DFT results

r2SCAN meta-GGA predicts that cubic sodium niobate has a G_VRH of 112.2 GPa, a polycrystalline Young's modulus (Hill) of 283.4 GPa, a total-energy difference E − E_R-3 of 31.53 meV atom⁻¹, a νH of 0.263 and a polycrystalline P-wave velocity of 8.883 km/s.

MACE-MPA-0 (machine-learned potential) predicts that Zr3Si3N8 (C2) has a G_VRH of 57.88 GPa, a polycrystalline Young's modulus (Hill) of 152.8 GPa, a νH of 0.320, a polycrystalline P-wave velocity of 6.904 km/s, an aggregate shear-wave velocity VS of 3.554 km/s and a Debye characteristic temperature from elastic data of 515.2 K.